formula; space group; case; functional; result
V4O7F; Cm, no. 8; -; r²SCAN+U; formation energy from the elements -2.6 eV per atom
Li2Ni3AsO8; R-3, no. 148; -; r²SCAN+U; formation energy from the elements -1.5 eV per atom
Mn6FeRu; R-3m; -; DFT-r2SCAN; formation energy from the elements 0.0 eV per atom
V2O3F4; P1, no. 1; -; r²SCAN+U; magnetic moment per atom 0.0 μB per atom
HfMn6Sn5Sb; P-6m2; -; DFT-r2SCAN; cell volume per atom 18 Å³/atom
Ni3In2O6; C2/m, no. 12; -; r²SCAN+U; "mass density 6.76 g/cc; signed distance to the hull of all other phases (positive above) 132 meV per atom"
LiScS2; I41/amd, no. 141; -; DFT-HSE06; calculated min. direct gap 2.29 eV
IrSeBr; P-3m1, no. 164; -; DFT-r2SCAN; "mass density 8.24 g/cc; signed distance to the hull of all other phases (positive above) 25 meV per atom; cohesive energy per atom 4.03 eV per atom"
ZrTaAsS; P3m1, no. 156; -; DFT-PBE; calculated energy gap 0.0 eV
BaRh4Ge4; I4/m, no. 87; -; DFT-r2SCAN; formation energy from the elements -0.6 eV per atom
RbNbF6; R-3; -; DFT-r2SCAN; "mass density 3.75 g/cc; signed distance to the hull of all other phases (positive above) -53 meV per atom; cohesive energy per atom 4.97 eV per atom"
LiV2O4; Fd-3m; bands: r2scan, kelvin: 600; r²SCAN+DMFT on the frontier bands at 600 K, paramagnetic; "PM-phase bandgap E_g with the frontier bands treated in DMFT 0.0 eV; persistent local magnetic moment along one axis in the paramagnetic state (frontier-band DMFT) 1.3 μ_B"